Relaxed structures from a DFT study of these cases:
- an O vacancy with added 2 H near the interface of SiO2 on the polar faces of 4H-SiC
- an O vacancy near the interface of SiO2 on the polar faces of 4H-SiC

They can include metastable forms and reference structures, such as a clean host or a free molecule. Learned potentials proposed many of the starting structures, and made any amorphous part.

A periodic cell (C91H10O62Si120, charge +2), relaxed in r2SCAN:
283
Lattice="11.0972 0 0 -0.4268 11.089 0 -0.8096 0.6209 25.9901" pbc="T T T"
C 4.063 4.648 0.494
C 4.951 1.644 0.621
C 3.165 7.635 0.612
C 10.856 0.132 0.739
C 7.965 1.057 0.732
C 1.892 2.394 0.748
C 0.969 5.316 0.718
C 6.157 6.875 0.688
C 8.271 9.053 0.665
C 2.324 10.575 0.744
C 10.017 3.063 0.772
C 7.036 3.903 0.775
C 9.181 6.084 0.806
C 0.182 8.302 0.795
C 5.314 9.826 0.759
Si 3.636 2.907 1.208
Si 2.753 5.863 1.154
Si 6.601 2.188 1.339
Si 5.739 5.142 1.279
Si 7.852 7.342 1.327
Si 4.877 8.094 1.311
Si 1.896 8.831 1.324
Si 9.98 9.517 1.347
Si 7.038 10.335 1.256
Si 4.043 11.055 1.335
Si 1.463 0.673 1.36
Si 0.607 3.59 1.366
Si 8.741 4.33 1.379
Si -0.227 6.598 1.425
Si 9.64 1.378 1.479
C 2.75 5.846 3.127
C 6.597 2.157 3.237
C 3.623 2.901 3.156
C 5.73 5.116 3.194
C 7.875 7.327 3.227
C 4.879 8.076 3.21
C 1.905 8.809 3.225
C 9.997 9.529 3.247
C 7.035 10.316 3.191
C 4.04 11.04 3.23
C 1.468 0.674 3.252
C 9.603 1.395 3.326
C 0.618 3.614 3.259
C 8.737 4.361 3.264
C -0.224 6.576 3.288
Si 3.187 1.18 3.838
Si 5.311 3.39 3.833
Si 2.34 4.125 3.809
Si 7.439 5.599 3.845
Si 4.45 6.342 3.813
Si 1.494 7.074 3.84
Si 6.593 8.574 3.826
Si 3.607 9.31 3.847
Si 6.173 0.435 3.852
Si 0.21 1.9 3.91
Si 8.3 2.637 3.885
Si 10.444 4.847 3.886
Si 9.58 7.81 3.875
Si 0.618 10.03 3.861
Si 8.727 10.759 3.888
C 2.336 4.117 5.743
C 4.457 6.334 5.737
C 6.594 8.56 5.746
C 6.171 0.419 5.763
C 3.183 1.167 5.756
C 0.197 1.894 5.801
C 8.296 2.631 5.785
C 5.313 3.377 5.753
C 10.438 4.845 5.784
C 7.444 5.591 5.759
C 1.487 7.067 5.754
C 9.583 7.806 5.776
C 3.608 9.3 5.755
C 0.62 10.026 5.769
C 8.725 10.76 5.787
Si 1.48 0.662 6.389
Si 9.579 1.399 6.396
Si 6.586 2.14 6.387
Si 3.61 2.884 6.375
Si 0.629 3.62 6.387
Si 8.725 4.356 6.381
Si 5.734 5.099 6.366
Si 2.76 5.837 6.37
Si -0.226 6.573 6.374
Si 7.87 7.319 6.367
Si 4.884 8.062 6.359
Si 1.906 8.793 6.373
Si 10.01 9.532 6.387
Si 7.016 10.276 6.389
Si 4.036 11.022 6.378
C 1.475 0.657 8.294
C 9.575 1.397 8.3
C 6.585 2.129 8.303
C 3.61 2.871 8.292
C 0.623 3.614 8.299
C 8.726 4.345 8.291
C 5.737 5.089 8.284
C 2.757 5.829 8.282
C -0.231 6.566 8.283
C 7.87 7.311 8.275
C 4.884 8.054 8.267
C 1.904 8.785 8.277
C 10.009 9.531 8.287
C 7.014 10.272 8.296
C 4.034 11.012 8.289
Si 7.871 0.905 8.933
Si 4.882 1.638 8.942
Si 1.907 2.383 8.911
Si 10.011 3.113 8.909
Si 7.016 3.848 8.899
Si 4.027 4.593 8.905
Si 1.055 5.336 8.906
Si 9.151 6.073 8.878
Si 6.156 6.824 8.883
Si 3.185 7.554 8.904
Si 0.195 8.296 8.887
Si 8.297 9.04 8.895
Si 5.306 9.773 8.914
Si 2.33 10.511 8.903
Si -0.667 11.258 8.911
C 1.909 2.38 10.829
C 7.015 3.832 10.83
C 4.022 4.585 10.826
C 1.054 5.327 10.833
C 9.144 6.056 10.8
C 6.155 6.817 10.792
C 3.187 7.548 10.823
C 0.189 8.286 10.789
C 8.296 9.037 10.804
C 5.304 9.765 10.829
C 2.323 10.504 10.799
C -0.675 11.26 10.816
C 7.874 0.901 10.857
C 4.881 1.63 10.886
C 10.014 3.102 10.855
Si 1.471 0.645 11.405
Si 0.637 3.594 11.429
Si 8.719 4.319 11.375
Si 5.73 5.087 11.365
Si -0.238 6.565 11.368
Si 7.862 7.313 11.358
Si 1.898 8.784 11.41
Si 10.012 9.526 11.401
Si 7.006 10.26 11.45
Si 9.574 1.379 11.506
Si 6.597 2.109 11.515
Si 3.601 2.873 11.495
Si 2.766 5.833 11.46
Si 4.887 8.05 11.461
Si 4.014 10.97 11.48
C 1.477 0.645 13.26
C 5.745 5.069 13.264
C -0.259 6.543 13.299
C 7.873 7.299 13.281
C 1.871 8.774 13.284
C 10.019 9.508 13.277
C 7.008 10.255 13.341
C 6.597 2.1 13.448
C 3.587 2.889 13.448
C 0.621 3.577 13.413
C 2.777 5.838 13.382
C 4.902 8.037 13.406
C 3.995 10.933 13.408
C 9.588 1.376 13.467
C 8.712 4.29 13.504
Si 7.439 5.582 13.6
Si 10.438 4.824 13.661
Si 1.451 7.076 13.917
Si 9.586 7.799 13.88
Si 0.622 10.016 13.892
Si 8.732 10.709 13.946
Si 6.122 0.355 14.005
Si 3.161 1.117 13.951
Si 0.231 1.809 14.005
Si 5.329 3.365 13.976
Si 4.514 6.309 13.964
Si 6.614 8.543 13.983
Si 3.531 9.175 14.046
Si 2.3 4.161 14.069
Si 8.288 2.523 14.264
H 1.214 7.137 15.351
O 9.479 7.894 15.504
O 0.702 10.186 15.532
O 2.99 1.022 15.585
O 0.496 1.634 15.643
O 5.432 3.656 15.577
O 4.806 6.167 15.577
O 6.954 8.54 15.602
O 3.293 8.797 15.637
O 8.736 10.477 15.57
O 5.619 11.397 15.627
O 2.016 4.399 15.674
Si 1.582 0.506 16.237
C 8.074 2.615 16.202
Si 8.443 8.99 16.168
H 7.071 2.196 16.267
H 7.883 3.691 16.308
Si 5.162 4.912 16.567
H -0.437 1.659 17.038
Si 2.371 5.057 17.138
O 2.355 6.666 17.068
Si 3.02 8.148 17.135
H 3.683 10.616 17.141
Si 4.971 11.278 17.111
O 3.876 4.576 17.464
O 5.156 1.696 17.672
O 6.316 5.176 17.652
O 8.684 9.001 17.726
O 4.473 8.03 17.819
O 1.29 11.455 17.823
O 10.229 1.502 17.889
O 5.961 10.276 17.94
Si 8.872 2.347 17.995
O 2.009 9.006 18.053
O 9.086 3.929 18.334
O 1.484 4.469 18.338
O 9.053 6.567 18.645
Si 5.506 8.901 18.708
Si 1.446 10.248 18.941
O 6.754 7.936 19.033
Si 8.37 7.997 18.957
Si 4.657 2.22 19.142
O 8.163 1.66 19.35
O 3.086 2.594 19.295
Si 6.022 4.99 19.297
Si 8.916 5.132 19.393
O 5.547 3.474 19.566
O 0.005 9.973 19.583
Si 1.928 3.648 19.694
H 5.026 5.938 19.779
O 4.996 0.968 20.078
O 7.437 5.141 20.052
O 4.769 9.349 20.059
O 0.604 2.9 20.245
O 2.465 10.568 20.17
O 8.955 8.615 20.304
O 10.012 4.944 20.548
Si 4.025 10.655 20.648
Si 10.014 9.748 20.764
Si 8.571 1.291 20.919
O 2.42 4.676 20.875
O 9.155 11.096 21.033
Si -0.483 3.603 21.246
O 9.412 2.563 21.512
O 1.022 6.736 21.752
O 7.255 1.017 21.879
O -0.31 9.095 22.041
Si 1.622 5.279 22.172
O 4.49 10.711 22.189
O 0.4 4.214 22.489
Si 0.152 7.702 22.728
Si 5.653 11.599 22.922
O 9.939 6.841 23.192
O 2.512 5.54 23.504
O 5.266 1.629 23.745
O 1.105 7.986 24.017
O 8.829 4.488 24.092
O 6.277 10.745 24.134
O 4.114 3.728 24.206
O 2.666 1.596 24.343
O 9.737 2.047 24.264
O 5.081 6.01 24.3
O 3.918 8.186 24.254
O 6.65 8.297 24.265
O 2.404 10.138 24.329
O 8.768 10.361 24.321
O 0.023 11.299 24.307
Si 9.58 5.91 24.458
Si 3.675 5.2 24.586
Si 4.121 2.222 24.704
Si 2.425 8.579 24.743
Si 5.311 7.535 24.804
Si 7.329 9.716 24.779
Si 1.52 11.348 24.884
Si 9.645 11.652 24.852
Si 8.794 3.141 25.024
O 7.441 2.164 25.327
O -0.102 5.7 25.276
O 8.532 6.786 25.348
H 0.999 3.026 25.642
H 6.256 4.51 25.67
H -0.646 8.869 25.69
H 4.479 10.458 25.653

A periodic cell (C91H10O62Si120, charge +4), relaxed in r2SCAN:
283
Lattice="11.0972 0 0 -0.4268 11.089 0 -0.8096 0.6209 25.9901" pbc="T T T"
C 4.048 4.636 0.488
C 4.924 1.636 0.626
C 3.17 7.629 0.598
C 10.852 0.112 0.732
C 7.964 1.043 0.691
C 1.881 2.387 0.733
C 0.943 5.277 0.665
C 9.207 6.039 0.746
C 6.168 6.859 0.677
C 8.282 9.032 0.672
C 2.317 10.567 0.73
C 10.003 3.04 0.75
C 7.018 3.883 0.751
C 0.192 8.295 0.773
C 5.301 9.818 0.753
Si 3.617 2.906 1.218
Si 2.757 5.88 1.159
Si 7.018 10.33 1.246
Si 6.571 2.175 1.33
Si 5.724 5.137 1.279
Si 7.836 7.359 1.343
Si 4.872 8.096 1.312
Si 1.903 8.838 1.324
Si 4.023 11.051 1.34
Si 1.452 0.664 1.357
Si 0.58 3.564 1.37
Si 8.722 4.299 1.368
Si -0.227 6.634 1.439
Si 9.975 9.517 1.359
Si 9.628 1.361 1.476
C 3.615 2.896 3.147
C 2.74 5.843 3.107
C 1.466 0.67 3.24
C 6.594 2.144 3.214
C 0.612 3.609 3.242
C 8.731 4.355 3.238
C 5.723 5.108 3.178
C 7.882 7.314 3.213
C 4.877 8.069 3.196
C 1.904 8.807 3.213
C 10.002 9.521 3.239
C 7.035 10.309 3.168
C 4.033 11.033 3.222
C 9.599 1.387 3.311
C -0.224 6.57 3.268
Si 3.18 1.179 3.844
Si 5.301 3.386 3.83
Si 2.335 4.125 3.809
Si 7.43 5.591 3.843
Si 4.443 6.343 3.813
Si 1.5 7.083 3.846
Si 6.582 8.577 3.825
Si 6.163 0.428 3.85
Si 0.206 1.894 3.909
Si 8.292 2.63 3.877
Si 10.436 4.841 3.879
Si 9.575 7.817 3.885
Si 3.603 9.311 3.855
Si 0.618 10.033 3.87
Si 8.721 10.754 3.887
C 6.168 0.412 5.742
C 3.182 1.169 5.748
C 5.31 3.376 5.73
C 2.338 4.122 5.723
C 7.439 5.594 5.733
C 4.449 6.34 5.715
C 1.489 7.072 5.737
C 6.588 8.562 5.721
C 3.605 9.3 5.748
C 0.198 1.896 5.784
C 8.293 2.63 5.758
C 10.438 4.848 5.756
C 9.582 7.806 5.76
C 0.62 10.028 5.764
C 8.722 10.753 5.768
Si 1.482 0.665 6.398
Si 9.578 1.395 6.381
Si 6.583 2.132 6.371
Si 3.61 2.886 6.379
Si 0.635 3.626 6.376
Si 8.724 4.358 6.365
Si 5.727 5.105 6.352
Si 2.759 5.838 6.376
Si -0.218 6.575 6.367
Si 7.863 7.323 6.356
Si 4.882 8.062 6.365
Si 1.906 8.796 6.385
Si 10.012 9.531 6.394
Si 7.014 10.274 6.389
Si 4.035 11.021 6.385
C 8.726 4.356 8.246
C 5.722 5.109 8.237
C -0.215 6.579 8.244
C 7.859 7.331 8.232
C 1.478 0.668 8.29
C 9.573 1.39 8.259
C 6.577 2.122 8.257
C 3.611 2.882 8.282
C 0.64 3.627 8.261
C 2.756 5.84 8.275
C 4.884 8.061 8.261
C 1.905 8.794 8.277
C 10.008 9.534 8.278
C 7.011 10.276 8.283
C 4.033 11.017 8.283
Si 6.987 3.851 8.837
Si 9.162 6.112 8.827
Si 7.873 0.91 8.92
Si 4.882 1.642 8.944
Si 1.91 2.395 8.928
Si 10.035 3.105 8.857
Si 4.032 4.603 8.92
Si 1.054 5.344 8.918
Si 6.163 6.826 8.889
Si 3.189 7.56 8.92
Si 0.199 8.296 8.904
Si 8.297 9.041 8.906
Si 5.308 9.777 8.927
Si 2.334 10.517 8.921
Si -0.662 11.261 8.912
C 10.05 3.09 10.73
C 6.975 3.843 10.69
C 9.156 6.12 10.677
C 7.874 0.918 10.828
C 1.904 2.409 10.832
C 4.034 4.608 10.826
C 1.049 5.342 10.829
C 6.162 6.827 10.784
C 3.19 7.563 10.827
C 0.187 8.292 10.792
C 8.29 9.043 10.801
C 5.304 9.779 10.833
C 2.326 10.519 10.811
C -0.673 11.274 10.802
C 4.874 1.642 10.875
Si 8.704 4.372 11.113
Si 1.463 0.679 11.425
Si 5.757 5.099 11.406
Si -0.27 6.564 11.421
Si 7.868 7.306 11.407
Si 1.884 8.798 11.437
Si 10.003 9.544 11.418
Si 9.575 1.425 11.48
Si 6.596 2.162 11.473
Si 3.596 2.905 11.519
Si 0.598 3.627 11.485
Si 2.757 5.846 11.484
Si 4.893 8.058 11.486
Si 7.009 10.282 11.463
Si 4.014 10.994 11.514
C 8.763 4.304 12.838
C 1.477 0.67 13.272
C 5.829 5.064 13.277
C -0.289 6.523 13.317
C 7.907 7.254 13.296
C 1.871 8.778 13.301
C 10.02 9.548 13.28
C 7.021 10.27 13.343
C 9.585 1.438 13.438
C 6.622 2.161 13.396
C 0.572 3.615 13.422
C 2.789 5.847 13.387
C 4.927 8.034 13.416
C 4.018 10.959 13.446
C 3.591 2.915 13.463
Si 7.629 5.435 13.834
Si 8.346 2.87 13.917
Si 10.194 4.79 13.889
Si 1.41 7.065 13.942
Si 9.589 7.815 13.894
Si 0.616 10.044 13.916
Si 6.17 0.423 14.027
Si 3.153 1.155 13.987
Si 0.219 1.869 14.027
Si 5.349 3.406 13.999
Si 4.556 6.286 13.98
Si 6.655 8.525 13.998
Si 8.725 10.772 13.966
Si 2.246 4.186 14.087
Si 3.539 9.175 14.075
C 8.705 4.412 15.165
H 1.231 7.127 15.384
O 9.516 7.955 15.514
O 0.698 10.221 15.548
O 6.152 0.483 15.642
O 2.933 1.09 15.608
O 5.533 3.617 15.609
O 4.823 6.13 15.59
O 6.977 8.573 15.617
O 3.292 8.779 15.646
O 8.74 10.523 15.582
O 0.415 1.653 15.668
O 1.988 4.433 15.688
Si 8.47 9.026 16.183
Si 1.525 0.556 16.263
H 8.681 4.463 16.252
Si 5.197 4.876 16.586
H 3.762 10.628 16.969
H 10.374 1.74 17.104
O 2.392 6.675 17.121
Si 5.018 11.342 17.093
Si 2.386 5.062 17.152
Si 3.033 8.165 17.164
H 7.544 2.118 17.34
O 3.879 4.522 17.438
O 6.294 5.206 17.71
O 8.721 8.995 17.742
O 5.076 1.685 17.752
O 4.491 8.088 17.838
O 1.241 11.497 17.848
O 9.946 1.468 17.925
O 5.988 10.332 17.935
O 2.02 9.052 18.059
Si 8.597 2.238 18.351
O 1.495 4.48 18.36
O 8.879 3.843 18.515
O 9.02 6.535 18.716
Si 5.535 8.96 18.709
Si 8.386 8.003 18.976
Si 1.456 10.289 18.951
O 6.77 7.988 19.056
Si 4.629 2.24 19.212
Si 5.943 5.046 19.338
O 3.047 2.568 19.354
Si 8.798 5.126 19.496
O 5.497 3.519 19.61
O 0.027 10.022 19.635
O 8.105 1.538 19.737
Si 1.905 3.644 19.707
H 4.915 5.983 19.777
O 4.815 9.419 20.069
O 5.016 1.051 20.224
O 7.324 5.241 20.158
O 2.495 10.614 20.167
O 0.556 2.941 20.271
O 8.989 8.637 20.319
O 9.896 4.92 20.659
Si 4.046 10.696 20.673
Si 10.052 9.745 20.81
O 2.429 4.649 20.902
Si 8.629 1.226 21.228
Si -0.506 3.61 21.312
O 9.231 11.056 21.284
O 9.47 2.534 21.726
O 1.052 6.727 21.745
O -0.253 9.081 22.072
O 7.327 0.956 22.189
Si 1.635 5.269 22.171
O 4.482 10.673 22.239
O 0.4 4.243 22.54
Si 0.187 7.685 22.713
Si 5.61 11.528 23.033
O 9.951 6.832 23.167
O 2.508 5.551 23.521
O 5.229 1.565 23.848
O 1.118 7.95 24.033
O 8.809 4.469 24.084
O 4.104 3.71 24.21
O 9.755 2.027 24.294
O 5.09 5.984 24.307
O 3.943 8.184 24.252
O 6.709 8.221 24.278
O 2.414 10.131 24.325
O 8.72 10.36 24.314
O 6.158 10.643 24.276
O 0.003 11.23 24.309
O 2.605 1.605 24.352
Si 9.576 5.88 24.384
Si 3.673 5.187 24.569
Si 4.066 2.211 24.714
Si 2.44 8.568 24.717
Si 5.326 7.512 24.782
Si 7.317 9.673 24.789
Si 9.636 11.617 24.84
Si 1.504 11.326 24.863
Si 8.789 3.114 25.003
O 7.433 2.131 25.311
O -0.129 5.749 25.28
O 8.579 6.771 25.353
H 0.99 3.021 25.627
H 6.238 4.487 25.646
H 4.461 10.449 25.65
H -0.637 8.861 25.668

A periodic cell (C91H10O62Si120), relaxed in r2SCAN:
283
Lattice="11.0972 0 0 -0.4268 11.089 0 -0.8096 0.6209 25.9901" pbc="T T T"
C 4.061 4.637 0.502
C 4.932 1.636 0.639
C 3.168 7.625 0.62
C 7.961 1.042 0.729
C 0.971 5.302 0.722
C 6.157 6.864 0.694
C 8.274 9.03 0.69
C 10.85 0.112 0.753
C 1.886 2.382 0.752
C 10.014 3.052 0.777
C 7.032 3.89 0.771
C 9.182 6.068 0.808
C 0.181 8.289 0.796
C 5.303 9.816 0.774
C 2.317 10.56 0.751
Si 3.625 2.899 1.227
Si 2.753 5.853 1.165
Si 6.595 2.175 1.341
Si 5.738 5.13 1.289
Si 7.852 7.323 1.344
Si 4.876 8.085 1.325
Si 1.894 8.818 1.335
Si 7.033 10.322 1.263
Si 1.458 0.661 1.371
Si 0.605 3.579 1.376
Si 8.737 4.317 1.383
Si -0.227 6.585 1.429
Si 9.981 9.5 1.367
Si 4.033 11.043 1.353
Si 9.633 1.365 1.486
C 2.749 5.842 3.122
C 6.593 2.149 3.229
C 3.619 2.897 3.157
C 5.728 5.11 3.19
C 7.874 7.318 3.228
C 4.876 8.071 3.211
C 1.904 8.803 3.226
C 7.033 10.31 3.185
C 4.034 11.034 3.234
C 1.467 0.667 3.253
C 9.601 1.386 3.323
C 0.618 3.607 3.256
C 8.735 4.354 3.257
C -0.223 6.57 3.283
C 9.998 9.52 3.251
Si 5.309 3.385 3.837
Si 2.34 4.124 3.816
Si 7.437 5.593 3.849
Si 4.447 6.339 3.819
Si 1.496 7.07 3.846
Si 6.59 8.569 3.831
Si 6.17 0.427 3.855
Si 3.184 1.176 3.851
Si 0.209 1.893 3.915
Si 8.297 2.63 3.884
Si 10.444 4.842 3.886
Si 9.58 7.803 3.883
Si 3.605 9.305 3.859
Si 0.617 10.024 3.874
Si 8.725 10.749 3.892
C 5.312 3.377 5.74
C 2.342 4.122 5.731
C 7.441 5.593 5.742
C 4.452 6.34 5.726
C 1.492 7.07 5.744
C 6.588 8.562 5.733
C 6.168 0.414 5.75
C 3.183 1.169 5.756
C 0.2 1.894 5.791
C 8.295 2.628 5.767
C 10.441 4.846 5.766
C 9.583 7.804 5.767
C 3.606 9.3 5.756
C 0.62 10.026 5.771
C 8.722 10.752 5.775
Si 1.481 0.665 6.401
Si 9.578 1.392 6.384
Si 6.584 2.134 6.376
Si 3.612 2.889 6.385
Si 0.638 3.626 6.38
Si 8.726 4.358 6.371
Si 5.728 5.108 6.359
Si 2.761 5.841 6.38
Si -0.218 6.575 6.37
Si 7.863 7.324 6.362
Si 4.883 8.064 6.37
Si 1.906 8.795 6.388
Si 10.009 9.528 6.397
Si 7.013 10.274 6.394
Si 4.036 11.022 6.388
C 8.729 4.355 8.25
C 5.725 5.108 8.245
C -0.215 6.578 8.248
C 7.861 7.33 8.239
C 1.478 0.666 8.293
C 9.575 1.388 8.258
C 6.579 2.123 8.261
C 3.613 2.882 8.287
C 0.643 3.626 8.26
C 2.757 5.838 8.28
C 4.885 8.061 8.268
C 1.906 8.794 8.281
C 10.009 9.532 8.283
C 7.012 10.276 8.288
C 4.033 11.017 8.288
Si 6.991 3.855 8.842
Si 9.16 6.111 8.832
Si 7.872 0.914 8.918
Si 4.881 1.646 8.943
Si 1.908 2.398 8.926
Si 10.037 3.104 8.853
Si 4.032 4.606 8.92
Si 1.051 5.344 8.915
Si 6.163 6.828 8.892
Si 3.187 7.561 8.92
Si 0.195 8.297 8.904
Si 8.294 9.043 8.908
Si 5.306 9.78 8.927
Si 2.331 10.519 8.921
Si -0.666 11.263 8.91
C 10.048 3.092 10.716
C 6.981 3.843 10.695
C 9.159 6.115 10.682
C 7.876 0.918 10.829
C 1.906 2.406 10.833
C 4.036 4.606 10.829
C 1.049 5.34 10.828
C 6.165 6.825 10.791
C 3.19 7.561 10.829
C 0.19 8.291 10.796
C 8.293 9.042 10.806
C 5.306 9.778 10.836
C 2.327 10.519 10.813
C -0.67 11.27 10.803
C 4.878 1.642 10.876
Si 8.729 4.35 11.112
Si 1.47 0.671 11.414
Si 5.769 5.088 11.4
Si -0.262 6.558 11.409
Si 7.879 7.295 11.401
Si 1.892 8.792 11.426
Si 10.011 9.538 11.406
Si 9.584 1.422 11.456
Si 6.604 2.157 11.459
Si 3.6 2.897 11.503
Si 0.601 3.618 11.463
Si 2.763 5.838 11.469
Si 4.9 8.051 11.474
Si 7.017 10.276 11.452
Si 4.021 10.99 11.499
C 8.735 4.334 12.838
C 1.473 0.673 13.271
C 5.813 5.074 13.282
C -0.293 6.529 13.314
C 7.896 7.267 13.301
C 1.869 8.784 13.299
C 10.015 9.555 13.278
C 7.017 10.277 13.342
C 9.58 1.449 13.433
C 6.617 2.167 13.393
C 0.563 3.62 13.419
C 2.781 5.85 13.381
C 4.918 8.04 13.417
C 4.015 10.967 13.442
C 3.584 2.916 13.459
Si 7.632 5.433 13.814
Si 8.351 2.873 13.891
Si 10.191 4.787 13.865
Si 1.412 7.062 13.915
Si 9.59 7.814 13.871
Si 0.618 10.04 13.893
Si 8.728 10.776 13.939
Si 6.173 0.425 13.998
Si 3.155 1.151 13.964
Si 0.218 1.869 13.997
Si 5.348 3.405 13.971
Si 4.555 6.285 13.954
Si 6.657 8.524 13.977
Si 3.544 9.178 14.045
Si 2.248 4.181 14.053
C 8.716 4.401 15.164
H 1.24 7.129 15.361
O 9.519 7.957 15.503
O 0.697 10.213 15.54
O 6.143 0.486 15.63
O 2.936 1.086 15.601
O 5.515 3.61 15.6
O 4.802 6.137 15.587
O 6.971 8.581 15.613
O 3.301 8.8 15.642
O 8.74 10.53 15.57
O 0.408 1.649 15.66
O 2.011 4.426 15.677
Si 8.47 9.03 16.149
Si 1.522 0.553 16.232
H 8.701 4.446 16.25
Si 5.194 4.878 16.553
H 10.348 1.701 17.043
H 3.753 10.633 16.983
Si 2.399 5.066 17.124
O 2.399 6.679 17.125
Si 3.037 8.172 17.135
Si 5.009 11.35 17.065
H 7.535 2.128 17.356
O 3.891 4.536 17.447
O 5.068 1.69 17.742
O 6.296 5.206 17.688
O 8.724 8.996 17.719
O 4.487 8.1 17.84
O 1.237 11.491 17.829
O 9.948 1.479 17.896
O 5.982 10.352 17.93
O 2.024 9.045 18.058
Si 8.605 2.238 18.347
O 1.504 4.494 18.343
O 8.885 3.84 18.539
O 9.018 6.537 18.72
Si 5.535 8.976 18.693
Si 1.465 10.293 18.933
O 6.772 8.003 19.043
Si 8.389 8.014 18.952
Si 4.624 2.248 19.196
Si 5.937 5.05 19.305
O 3.043 2.579 19.351
Si 8.792 5.13 19.505
O 5.494 3.526 19.597
O 0.047 10.023 19.647
O 8.131 1.525 19.734
Si 1.904 3.667 19.694
H 4.911 5.989 19.748
O 7.308 5.25 20.143
O 4.831 9.434 20.065
O 2.512 10.623 20.148
O 5.017 1.067 20.214
O 0.548 2.966 20.247
O 8.995 8.647 20.295
O 9.881 4.928 20.675
Si 4.059 10.709 20.672
Si 10.067 9.733 20.818
O 2.432 4.664 20.89
Si 8.641 1.219 21.235
Si -0.5 3.618 21.317
O 9.246 11.049 21.281
O 9.485 2.528 21.715
O 1.045 6.718 21.757
O -0.256 9.05 22.072
O 7.329 0.956 22.175
Si 1.651 5.269 22.185
O 4.497 10.689 22.232
O 0.426 4.224 22.527
Si 0.181 7.661 22.751
Si 5.619 11.542 23.054
O 9.957 6.813 23.201
O 2.536 5.549 23.513
O 5.226 1.59 23.828
O 1.128 7.941 24.043
O 8.835 4.467 24.095
O 4.087 3.707 24.215
O 9.768 2.037 24.307
O 5.087 5.989 24.312
O 3.932 8.177 24.263
O 6.672 8.255 24.272
O 2.396 10.121 24.333
O 8.711 10.378 24.324
O 6.168 10.667 24.285
O 0.002 11.239 24.325
O 2.622 1.584 24.36
Si 9.589 5.886 24.466
Si 3.678 5.187 24.606
Si 4.072 2.212 24.744
Si 5.32 7.515 24.816
Si 2.438 8.563 24.76
Si 7.314 9.679 24.825
Si 1.501 11.32 24.898
Si 9.634 11.63 24.877
Si 8.801 3.126 25.038
O 7.45 2.142 25.32
O -0.094 5.674 25.28
O 8.544 6.768 25.35
H 0.995 3.015 25.647
H 6.254 4.499 25.667
H -0.647 8.861 25.69
H 4.462 10.448 25.671
